DFT results

In2GaSb2As [Imm2], (010) surface, 13.3 Å film | HSEsol | E$_{vac}$ − E$_{CBM}$ 4.24 eV